Simulation summary

Calculations on MoNb2HfN4 in P2/m with PET-OMat-S (machine-learned potential) yield a compression modulus of 290 GPa.
Calculations on ScInN2 in P3m1 (-0.75% biaxial strain in the (0001) plane) with GW (G0W0@PBE) yield a theoretical bandgap of 2.17 eV.